When a Σ11(113) grain boundary in iridium with silicon replacing the host atom at the small-volume site is calculated with r²SCAN (on a learned potential's structure, mesh ang: 24, spin orbit: True), the segregation energy per defect is -0.27 eV.